DFT results

triclinic Hf$_2$ZrTiS$_4$Se$_4$ [P1, triclinic] | PET-OMAD-S+D3(BJ) (machine-learned potential) (remark: doubtful: the cell and its end members may not have kept one structure) | HfZrS$_2$Se$_2$–HfTiS$_2$Se$_2$ mixing energy (Cm endmembers as reference) 5.065 meV per atom